Computed values

Pt₂HfSe₅Te (space group No. 156), -2.4% biaxial strain in the (0001) plane, other dimensions held | r2SCAN+D3(BJ) | nearest-neighbor distance averaged over all atoms 2.568 Å | shortest center-to-vertex distance in the Hf coordination polyhedron 2.648 Å | longest Hf–X distance (X = first-shell neighbor) 2.654 Å
MoVW₂ (space group No. 225), on the lattice of Nb2VMo | r2SCAN | nearest-neighbor distance averaged over all atoms 2.761 Å | average distance from the W site to its 8 nearest neighbors 2.761 Å
SnAuCu (space group No. 139), +4.5% uniaxial strain along [110], other dimensions held | r2SCAN | nearest-neighbor distance averaged over all atoms 2.712 Å | shortest center-to-vertex distance in the Au coordination polyhedron 2.676 Å | longest Au–X distance (X = first-shell neighbor) 3.061 Å
CsI₂ (space group No. 12), +6.75% shear strain between [010] and [100] | r2SCAN | nearest-neighbor distance averaged over all atoms 3.345 Å | shortest center-to-vertex distance in the I coordination polyhedron 2.883 Å | longest I–X distance (X = first-shell neighbor) 3.295 Å
RhTi₂ (space group No. 139), -3.6% biaxial strain in the (001) plane, other dimensions held | r2SCAN | nearest-neighbor distance averaged over all atoms 2.619 Å | shortest center-to-vertex distance in the Rh coordination polyhedron 2.619 Å | longest Rh–X distance (X = first-shell neighbor) 2.619 Å
AlGa₂InAs₄ (space group No. 25), +2.4% biaxial strain in the (100) plane, other dimensions held | HSE06 | nearest-neighbor distance averaged over all atoms 2.522 Å | shortest center-to-vertex distance in the In coordination polyhedron 2.644 Å | longest In–X distance (X = first-shell neighbor) 2.655 Å
PdPt₃ (space group No. 221), on the lattice of Pt3Ag | r2SCAN | nearest-neighbor distance averaged over all atoms 2.805 Å | average distance from the Pd site to its 12 nearest neighbors 2.805 Å
BiLiRb₂ (space group No. 63), +2% biaxial strain in the (001) plane, other dimensions held | HSE06 | nearest-neighbor distance averaged over all atoms 3.317 Å | shortest center-to-vertex distance in the Bi coordination polyhedron 2.775 Å | longest Bi–X distance (X = first-shell neighbor) 2.775 Å
AlIn₂P₂Sb (space group No. 156), on the lattice of In2GaP2Sb | PBEsol | nearest-neighbor distance averaged over all atoms 2.544 Å | average distance from the Al site to its 4 nearest neighbors 2.539 Å
Na2ZnGeS3Te (space group Cm), on the lattice of Ag2ZnGeS3Te | r2SCAN | nearest-neighbor distance averaged over all atoms 2.355 Å | average distance from the Na site to its 5 nearest neighbors 2.755 Å
Rb₃TeF (space group No. 221), +3% biaxial strain in the (001) plane, other dimensions held | HSE06 | nearest-neighbor distance averaged over all atoms 3.052 Å | shortest center-to-vertex distance in the Te coordination polyhedron 3.986 Å | longest Te–X distance (X = first-shell neighbor) 4.045 Å
Al₅In₂P₃As₄ (space group No. 160), on the lattice of In2Ga5P3As4 | r2SCAN | nearest-neighbor distance averaged over all atoms 2.442 Å | average distance from the Al site to its 4 nearest neighbors 2.449 Å
InAl₂Y₃N₆ (space group No. 12), on the lattice of Y3Sc2InN6 | r2SCAN | nearest-neighbor distance averaged over all atoms 2.156 Å | average distance from the Al site to its 6 nearest neighbors 2.321 Å
B20 CoSi (space group P213), +2.4% uniaxial strain along [110], other dimensions held | r2SCAN | nearest-neighbor distance averaged over all atoms 2.304 Å | shortest center-to-vertex distance in the Si coordination polyhedron 2.293 Å | longest Si–X distance (X = first-shell neighbor) 2.774 Å
AlRu (space group No. 198), on the lattice of PtAl | r2SCAN | nearest-neighbor distance averaged over all atoms 2.482 Å | average distance from the Ru site to its 7 nearest neighbors 2.617 Å
IrBaGe (space group No. 129), +3% biaxial strain in the (001) plane, other dimensions held | PBEsol | nearest-neighbor distance averaged over all atoms 2.786 Å | shortest center-to-vertex distance in the Ge coordination polyhedron 2.502 Å | longest Ge–X distance (X = first-shell neighbor) 2.502 Å